Simulation summary

* 2H-molybdenum diselenide, Sn-on-Se substitution: DD-RSH-CAM (remark: this charge state isn't settled) minimum Sn–Mo interatomic distance in charge state +1 2.94 Å, off-center distance of the Sn dopant, charge state +1 0.62 Å